First-principles data

Compound  Symmetry  System  Method  avg. transverse strain ε$_{T}$ [%]
TaW$_{4}$MoAs$_{6}$ (tantalum tungsten molybdenum arsenide)  P3m1  uniaxial [0001] strain of -1.6%  r2SCAN  0.944
RuFe$_{2}$ZnC (ruthenium iron zinc carbide)  P4/mmm  uniaxial [001] strain of +2.4%  PBEsol  -0.464
SrPbH2O2ClBr  P3m1  +1.6% uniaxial strain along [11-20]  HSE06  -0.518
HfZr$_{4}$Se$_{5}$Te$_{5}$  P3m1  uniaxial [1-100] strain of +3%  r2SCAN+rVV10  -0.609
Ti$_{2}$Fe$_{2}$Ir$_{2}$SnAl  P-4m2  uniaxial [110] strain of -1%  r2SCAN  0.363
defect chalcopyrite mercury gallium selenide  -  uniaxial [001] strain of +3%  r2SCAN  -1.153
V$_{2}$Se (vanadium selenide)  P4/nmm  uniaxial [001] strain of +1.6%  r2SCAN+D3(BJ)  -0.116
CdTeMoO$_{6}$  P-42$_{1}$m  uniaxial [110] strain of +2%  r2SCAN+rVV10  -0.578
InMnVF$_{6}$ (indium manganese vanadium fluoride)  P312  uniaxial [11-20] strain of -3.6%  r2SCAN  2.203
La$_{2}$STeH$_{2}$  P-3m1  uniaxial [1-100] strain of +1%  HSE06  -0.209
Pb7SSe5Te  R3m  +1.5% uniaxial strain along [0001]  r2SCAN  -0.505
strontium orthovanadate  R-3m  uniaxial [1-100] strain of +0.75%  r2SCAN  -0.194
ScInAlN$_{3}$ (scandium indium aluminum nitride)  P3m1  uniaxial [0001] strain of +1.2%  r2SCAN  -0.372
In2Ga2N3As  P3m1  -0.8% uniaxial strain along [0001]  r2SCAN  0.222
In5GaTe8  I-4  -1.5% uniaxial strain along [001]  r2SCAN  0.461
Hf$_{2}$ZrNbS$_{8}$ (hafnium zirconium niobium sulfide)  P3m1  uniaxial [1-100] strain of +0.8%  r2SCAN+D3(BJ)  -0.142